| Compound | Space group | Case | Theory | Remark | Result |
|---|---|---|---|---|---|
| orthorhombic titanium aluminum silicide (Ti<sub>2</sub>AlSi<sub>3</sub>) | Amm2, orthorhombic | (001) face, slab: large | BEEF-vdW, on RPBE's structures | - | adsorption energy ΔE_H calculated with the BEEF-vdW functional 0.33 eV |
| monoclinic Pt<sub>4</sub>Si<sub>3</sub>As(100) | P2<sub>1</sub>, monoclinic | slab: large | BEEF-vdW, on RPBE's structures | - | adsorption energy ΔE_H calculated with the BEEF-vdW functional -0.61 eV; BEEF-vdW-computed energy of adsorption for CO -0.43 eV; BEEF-vdW adsorption energy of H relative to that of CO -0.19 eV |
| ScAu2Ga | Cmcm | (130) surface, slab: large | BEEF-vdW, on RPBE's structures | - | adsorption energy ΔE_H calculated with the BEEF-vdW functional -0.16 eV; adsorption energy ΔE_S calculated with the BEEF-vdW functional -2.18 eV; difference in adsorption energies ΔE<sub>ads</sub>(H) − ΔE<sub>ads</sub>(S) at the BEEF-vdW level 2.02 eV |
| orthorhombic titanium copper germanide (TiCuGe) | Pnma, orthorhombic | (210) face, slab: large | BEEF-vdW, on RPBE's structures | - | adsorption energy ΔE_H calculated with the BEEF-vdW functional -0.36 eV |
| hexagonal intermetallic PdBi(11-22) | P6<sub>3</sub>/mmc, hexagonal | slab: large | BEEF-vdW, on RPBE's structures | - | adsorption energy ΔE_H calculated with the BEEF-vdW functional 0.27 eV; BEEF-vdW-computed energy of adsorption for CO -0.78 eV; BEEF-vdW adsorption energy of H relative to that of CO 1.05 eV |
| NiRhAs | P4/nmm | (111) surface, slab: large | BEEF-vdW, on RPBE's structures | - | adsorption energy ΔE_H calculated with the BEEF-vdW functional -0.50 eV; adsorption energy ΔE_S calculated with the BEEF-vdW functional -1.67 eV; difference in adsorption energies ΔE<sub>ads</sub>(H) − ΔE<sub>ads</sub>(S) at the BEEF-vdW level 1.17 eV |
| NaCu5Cd2Ga4 | P4/mbm | (001) surface, slab: large | BEEF-vdW, on RPBE's structures | relaxed again to a volume 9% larger than its try's | adsorption energy ΔE_H calculated with the BEEF-vdW functional 0.13 eV |
| monoclinic palladium boride (Pd<sub>3</sub>B) | C2/m, monoclinic | (001) face, slab: large | BEEF-vdW, on RPBE's structures | - | adsorption energy ΔE_H calculated with the BEEF-vdW functional -0.09 eV; adsorption energy ΔE_S calculated with the BEEF-vdW functional -1.14 eV; difference in adsorption energies ΔE<sub>ads</sub>(H) − ΔE<sub>ads</sub>(S) at the BEEF-vdW level 1.05 eV |
| rhombohedral zirconium titanium carbide (Zr<sub>3</sub>TiC<sub>4</sub>) | R-3m, rhombohedral | (01-18) face, slab: large | BEEF-vdW, on RPBE's structures | - | adsorption energy ΔE_H calculated with the BEEF-vdW functional -0.62 eV; adsorption energy ΔE_N calculated with the BEEF-vdW functional -0.62 eV; difference in adsorption energies ΔE<sub>ads</sub>(H) − ΔE<sub>ads</sub>(N) at the BEEF-vdW level 0.00 eV |
| monoclinic Hf<sub>6</sub>C<sub>5</sub>H(131) | C2/m, monoclinic | - | BEEF-vdW, on RPBE's structures | - | adsorption energy ΔE_H calculated with the BEEF-vdW functional -0.23 eV; adsorption energy ΔE_S calculated with the BEEF-vdW functional -2.26 eV; difference in adsorption energies ΔE<sub>ads</sub>(H) − ΔE<sub>ads</sub>(S) at the BEEF-vdW level 2.03 eV |
| ZrGa2Ge | I-4m2 | (112) surface | BEEF-vdW, on RPBE's structures | - | adsorption energy ΔE_H calculated with the BEEF-vdW functional -0.12 eV; BEEF-vdW-computed energy of adsorption for OH -1.13 eV; BEEF-vdW adsorption energy of H relative to that of OH 1.02 eV |
| ScWC2 | Fd-3m | (100) surface | BEEF-vdW, on RPBE's structures | - | adsorption energy ΔE_H calculated with the BEEF-vdW functional -0.41 eV |